Crystal  Space group  Method  Remark  Calculated band gap Eg [eV]
rhombohedral Cl1 Er1 H1  R3̄m  rev-vdW-DF2  4f levels left out  0.00